First-principles data

HSE06 gives H interstitial near the amorphous La$_{2}$O$_{3}$/amorphous SiO$_{2}$ interface (5.3 Å deep in the amorphous La$_{2}$O$_{3}$ measured from interface #2, number of bonds: 1 to O for charge +1 e, 3 to La for charge -1 e) (remark: one site in one model; not converged with the cell's size; this method missed its lab check) a +1/-1 trap level above the valence band edge of amorphous La$_{2}$O$_{3}$ of 3.26 eV, an E$_{CBM}$(a-La$_{2}$O$_{3}$) − ε(+1/-1) of 1.47 eV, a +1/-1 trap level above the valence band edge of amorphous SiO$_{2}$ of 5.33 eV and an E$_{CBM}$(a-SiO$_{2}$) − ε(+1/-1) of 2.15 eV.